r2SCAN meta-GGA run on monoclinic CdSbP (space group C2), +1.5% uniaxial strain along [100] (remark: without LO-TO splitting) finished: highest-frequency Γ mode without LO–TO splitting = 418 cm⁻¹
SevenNet-l3i5 (machine-learned potential) run on Bi4Se3O4 (space group Amm2) (remark: without LO-TO splitting) finished: highest-frequency Γ mode without LO–TO splitting = 417 cm⁻¹
optB88-vdW run on InGa2AlSb4 (space group P-42m), -1% biaxial strain in the (001) plane (remark: without LO-TO splitting) finished: highest-frequency Γ mode without LO–TO splitting = 293 cm⁻¹
BLYP run on L12 PtCu3, +3% uniaxial strain along [110] (remark: without LO-TO splitting) finished: highest-frequency Γ mode without LO–TO splitting = 209 cm⁻¹
MACE-MPA-0 (machine-learned potential) run on tetragonal MoPt2Al (space group P4/mmm) (remark: without LO-TO splitting) finished: highest-frequency Γ mode without LO–TO splitting = 276 cm⁻¹
DFT-LDA run on orthorhombic F (space group Fmmm), at 2 GPa (remark: without LO-TO splitting) finished: highest-frequency Γ mode without LO–TO splitting = 902 cm⁻¹
HSE06 hybrid DFT run on cubic ordered InAs0.25P0.75 (space group Pm-3m), +2% uniaxial strain along [110] (remark: without LO-TO splitting) finished: highest-frequency Γ mode without LO–TO splitting = 266 cm⁻¹
HSE06 hybrid DFT run on Mo2AlC MAX phase (space group P63/mmc) (remark: without LO-TO splitting) finished: highest-frequency Γ mode without LO–TO splitting = 684 cm⁻¹
vdW-DF run on rhombohedral MgTe (space group R-3m) (remark: without LO-TO splitting) finished: highest-frequency Γ mode without LO–TO splitting = 238 cm⁻¹
HSE06 hybrid DFT run on rhombohedral Na3Ag3Sb2 (space group R-3m), +1% uniaxial strain along [0001] (remark: without LO-TO splitting) finished: highest-frequency Γ mode without LO–TO splitting = 214 cm⁻¹
GGA-PBEsol run on monoclinic Ba2CN2BrI (space group Cm) (remark: without LO-TO splitting) finished: highest-frequency Γ mode without LO–TO splitting = 1982 cm⁻¹
GGA-PBEsol run on orthorhombic Zr2AuGa (space group Pmm2) (remark: without LO-TO splitting) finished: highest-frequency Γ mode without LO–TO splitting = 212 cm⁻¹
r2SCAN meta-GGA run on Zr2TiCu (space group P4/mmm) (remark: without LO-TO splitting) finished: highest-frequency Γ mode without LO–TO splitting = 235 cm⁻¹
GGA-PBEsol run on orthorhombic ordered Sn0.4Si0.1Ge0.5 (space group Imm2), -2% biaxial strain in the (010) plane (remark: without LO-TO splitting) finished: highest-frequency Γ mode without LO–TO splitting = 351 cm⁻¹
MACE-MPA-0 (machine-learned potential) run on rhombohedral ordered Cd0.2Zn0.8S0.6Te0.4 (space group R3m), at 2 GPa (remark: without LO-TO splitting) finished: highest-frequency Γ mode without LO–TO splitting = 306 cm⁻¹
r2SCAN meta-GGA run on rhombohedral NaAg2ScCl6 (space group R-3), -2% uniaxial strain along [1-100] (remark: without LO-TO splitting) finished: highest-frequency Γ mode without LO–TO splitting = 286 cm⁻¹